ordered TiS1.5Se0.5 [P3m1], (0001) in-plane biaxial strain of -1.6% | PBE+D3(BJ) | electronic density of states near the Fermi level (within about 0.2 eV) 0.272 states/eV per atom | strain-induced change in total energy 5.059 meV per atom | average in-plane stress (σxx + σyy)/2 (tensile > 0) -2.544 GPa
Ru [Im-3m] | PBEsol | electronic density of states near the Fermi level (within about 0.2 eV) 1.879 states/eV per atom | Fermi-surface average of vF 3.839 10⁵ m/s
AsGeIr6 [R-3m] | PW91 | electronic density of states near the Fermi level (within about 0.2 eV) 0.804 states/eV per atom
Ga4La2NiPd [Amm2], under uniaxial strain of +1% in the [010] direction, other dimensions fixed | revPBE | electronic density of states near the Fermi level (within about 0.2 eV) 0.692 states/eV per atom | strain-induced change in total energy 1.082 meV per atom | axial stress under uniaxial loading (tensile positive) 1.374 GPa
O6RuSr2Zr [P4/mmm] | PBEsol (remark: doubtful) | electronic density of states near the Fermi level (within about 0.2 eV) 0.435 states/eV per atom | max. atomic spin moment ms 0.367 μB
As4CdGeP2 [P-6m2] | PBE+D3(BJ) | electronic density of states near the Fermi level (within about 0.2 eV) 0.335 states/eV per atom
ReSSe [R3m] | PBE+D3(BJ) | electronic density of states near the Fermi level (within about 0.2 eV) 0.690 states/eV per atom | Fermi-surface average of vF 3.519 10⁵ m/s | Hill shear modulus 32.78 GPa | E_Hill 82.31 GPa | single-crystal elastic constant C11 148.6 GPa | single-crystal elastic constant C12 9.44 GPa
YNbCS [R3m], at 3 GPa | r2SCAN | electronic density of states near the Fermi level (within about 0.2 eV) 0.245 states/eV per atom | Fermi-surface average of vF 3.311 10⁵ m/s
NbO6SnSr2 [P4/mmm] | LDA | electronic density of states near the Fermi level (within about 0.2 eV) 0.314 states/eV per atom
SrCu2N2 [P2/m], +1.5% biaxial strain in the (010) plane, other dimensions held | PBEsol | electronic density of states near the Fermi level (within about 0.2 eV) 0.691 states/eV per atom | strain-induced change in total energy 3.744 meV per atom | average in-plane stress (σxx + σyy)/2 (tensile > 0) 3.001 GPa
CrSi6Zr2 [C222] | PBE (remark: doubtful: the average over energy may be far from the value at the Fermi level itself, and can even change the other way) | electronic density of states near the Fermi level (within about 0.2 eV) 0.343 states/eV per atom
AlZr [P4/mmm] | vdW-DF-cx | electronic density of states near the Fermi level (within about 0.2 eV) 0.745 states/eV per atom | Fermi-surface average of vF 4.914 10⁵ m/s
ordered Ta2In0.5Al0.5C [P-6m2] | r2SCAN | electronic density of states near the Fermi level (within about 0.2 eV) 0.375 states/eV per atom
PdSi4Ti3 [Pm] | r2SCAN | electronic density of states near the Fermi level (within about 0.2 eV) 0.606 states/eV per atom
NbScTe3 [R-3] | SCAN | electronic density of states near the Fermi level (within about 0.2 eV) 0.593 states/eV per atom
Cd2CuMgS4 [P3m1] | r2SCAN | electronic density of states near the Fermi level (within about 0.2 eV) 0.406 states/eV per atom